1. Cd2Hg2SiGeSe8 (C2): MACE-MPA-0 (machine-learned potential) E_f -0.39 eV atom⁻¹
2. CdS (cadmium sulphide) (#160), (112̄0)-oriented surface, 8.2 Å film: PET-OMat-S (machine-learned potential) surface energy per unit area 0.32 J/m2
3. CuRhSe₄ (#10), Zn substituting for Cu, 1 in 4: PET-OMat-S (machine-learned potential) substitution energy E_sub -0.26 eV
4. PdIr₂Ti₃ (#123), (101)-oriented surface, 11.1 Å film: HSE06 near-Fermi-level density of states (DOS, window half-width ≈ 0.2 eV) 0.526 states/eV per atom
5. Pt₃VS₂Se₆ (#6), 2D sheet, 1 layer: HSE12s maximum site-projected spin moment 1.393 Bohr magnetons
6. Ge₆S₃Se₂Te (#8), neutral Te antisite on the Se site (site 2 of 2), 36-atom cell, from the pure elements: LDA (remark: doubtful: it includes the strain energy of another functional's geometry) E_form 0.45 eV
7. BaSi2-type strontium digermanide, La substituting for Sr (9-fold site), 1 in 8: r2SCAN (remark: doubtful) substitution energy E_sub -0.08 eV
8. Al₂Co₉Nb (#123), neutral Co vacancy defect (site 2 of 4), 48-atom cell: PBEsol near-Fermi-level density of states (DOS, window half-width ≈ 0.4 eV) 1.276 states/eV per atom, spin polarization near the Fermi level -55.73 %, total spin magnetic moment of the cell 35.44 Bohr magnetons, maximum site-projected spin moment 1.461 Bohr magnetons